Calculations on the elementary step *NH3 → *NH2 + *H on Rh(211) in the presence of 1.7 adsorbed MeCp per nm² (simulation cell of 1.78 nm² in the surface plane) with harmonic transition-state theory on optB88-vdW//rev-vdW-DF2 (remark: the same calculation in rev-vdW-DF2 missed its lab check on clean surfaces' barriers; the layer has a lower arrangement that the search missed) yield a log10 of the forward rate constant in s⁻¹ (200 °C) of 3.0, a log10 of the forward rate constant in s⁻¹ (300 °C) of 4.5, a log10 of the forward rate constant in s⁻¹ (400 °C) of 5.6 and a log10 of the backward rate constant in s⁻¹ (300 °C, per site at unit coverages) of -0.2.
Calculations on IrH(PF3)4* → Ir(PF3)4* + H* on Ir(111) already carrying 5.6 × 10¹⁴ NH/cm² (simulation cell of 1.61 nm² in the surface plane) with harmonic transition-state theory on optB88-vdW//rev-vdW-DF2 (remark: the same calculation in rev-vdW-DF2 missed its lab check on clean surfaces' barriers; the layer has a lower arrangement that the search missed; the search may have missed a lower arrangement of the layer; may be too fast, as any rise to the separated fragments isn't counted) yield a log10 of the forward rate constant in s⁻¹ (200 °C) of 8.7, a log10 of the forward rate constant in s⁻¹ (300 °C) of 9.5, a log10 of the forward rate constant in s⁻¹ (400 °C) of 10.0 and a log10 of the reaction probability per collision from the gas (300 °C, if the layer doesn't block it) of -0.3.
With harmonic transition-state theory on RPBE//rev-vdW-DF2, we obtain for the reaction RuCp2* → Ru(Cp)* + (Cp)* on Ru(0001) precovered with 10.1 O per nm² (simulation cell of 1.59 nm² in the surface plane) (remark: DFT didn't follow the whole path; may be too fast, as any rise to the separated fragments isn't counted; the reactant is unbound in this method, so this means little) a log10 of the forward rate constant in s⁻¹ (200 °C) of -11.6, a log10 of the forward rate constant in s⁻¹ (300 °C) of -7.2 and a log10 of the forward rate constant in s⁻¹ (400 °C) of -4.1.
With harmonic transition-state theory on optB88-vdW//rev-vdW-DF2, we obtain for the reaction Zr(CH3)2(Cp)* → Zr(CH3)2* + (Cp)* on Al-terminated D023-ZrAl3(110) (remark: the same calculation in rev-vdW-DF2 missed its lab check on barriers; a much lower path may exist; DFT didn't follow the whole path) a log10 of the forward rate constant in s⁻¹ (200 °C) of -6.2, a log10 of the forward rate constant in s⁻¹ (300 °C) of -2.7, a log10 of the forward rate constant in s⁻¹ (400 °C) of -0.2 and a log10 of the backward rate constant in s⁻¹ (300 °C, per site at unit coverages) of 2.2.
With harmonic transition-state theory on optB88-vdW//rev-vdW-DF2, we obtain for the formation of COOH* and H* from HCOOH* on the Mo(110) slab with EtCp preadsorbed at a surface density of 2.3 nm⁻² (simulation cell of 1.75 nm² in the surface plane) (remark: the same calculation in rev-vdW-DF2 missed its lab check on clean surfaces' barriers; the barrier may be far too high, as the path may not begin at the reactant's lowest pose) a log10 of the forward rate constant in s⁻¹ (200 °C) of 9.1, a log10 of the forward rate constant in s⁻¹ (300 °C) of 9.9, a log10 of the forward rate constant in s⁻¹ (400 °C) of 10.4 and a log10 of the backward rate constant in s⁻¹ (300 °C, per site at unit coverages) of 6.7.
With harmonic transition-state theory on RPBE//rev-vdW-DF2, we obtain for SiH3Cl* → SiH2Cl* + H* over Si-terminated CoSi2(111) in the presence of 6.3 CH2CHCH2 per nm² (simulation cell of 1.12 nm² in the surface plane) (remark: the surface itself rearranges; the barrier may be too high, as the path starts above the reactants' lowest state; the layer rearranges into a higher form than its reference, and a lower one may exist; the search may have missed a lower arrangement of the layer; a lower path may have been missed; DFT didn't follow the whole path; the reactant is unbound in this method, so this means little) a log10 of the forward rate constant in s⁻¹ (200 °C) of -18.2, a log10 of the forward rate constant in s⁻¹ (300 °C) of -13.1 and a log10 of the forward rate constant in s⁻¹ (400 °C) of -9.6.
Calculations on the reaction Hf(N(CH3)2)4(NH2)* + H* → Hf(N(CH3)2)3(NH2)* + HN(CH3)2* on Hf/N-terminated HfN(100) with harmonic transition-state theory on r²SCAN+rVV10//rev-vdW-DF2 (remark: the same calculation in rev-vdW-DF2 missed its lab check on barriers; a much lower path may exist) yield a log10 of the forward rate constant in s⁻¹ (200 °C, per site at unit coverages) of -10.9, a log10 of the forward rate constant in s⁻¹ (300 °C, per site at unit coverages) of -6.7, a log10 of the forward rate constant in s⁻¹ (400 °C, per site at unit coverages) of -3.7 and a log10 of the backward rate constant in s⁻¹ (300 °C, per site at unit coverages) of -3.6.
With harmonic transition-state theory on r²SCAN+rVV10//rev-vdW-DF2, we obtain for the reaction AlH(CH3)2Cl* → AlH(CH3)2* + Cl* on Al-terminated NiAl(100) (remark: the same calculation in rev-vdW-DF2 missed its lab check on barriers; a bond is so stretched that an adsorbate may be little more than its pieces) a log10 of the forward rate constant in s⁻¹ (200 °C) of 11.1, a log10 of the forward rate constant in s⁻¹ (300 °C) of 11.3 and a log10 of the forward rate constant in s⁻¹ (400 °C) of 11.4.
With harmonic transition-state theory on optB88-vdW//rev-vdW-DF2, we obtain for the reaction AlH3(N(CH3)3)* → AlH2(N(CH3)3)* + H* on Al-terminated θ-CuAl2(001) precovered with 0.5 iPr-amd per nm² (1.83 nm² cell, iPr-amd: N,N'-diisopropylacetamidinate) (remark: the same calculation in rev-vdW-DF2 missed its lab check on clean surfaces' barriers; may be too fast, as any rise to the separated fragments isn't counted) a log10 of the forward rate constant in s⁻¹ (200 °C) of 6.7, a log10 of the forward rate constant in s⁻¹ (300 °C) of 7.9, a log10 of the forward rate constant in s⁻¹ (400 °C) of 8.8 and a log10 of the reaction probability per collision from the gas (300 °C, if the layer doesn't block it) of 0.0.
With harmonic transition-state theory on rev-vdW-DF2, we obtain for the reaction C2H5* → CH3* + CH2* on Al/Ru-terminated RuAl(110) (remark: this method missed its lab check on barriers) a log10 of the forward rate constant in s⁻¹ (200 °C) of 2.1, a log10 of the forward rate constant in s⁻¹ (300 °C) of 4.2, a log10 of the forward rate constant in s⁻¹ (400 °C) of 5.6 and a log10 of the backward rate constant in s⁻¹ (300 °C, per site at unit coverages) of 3.7.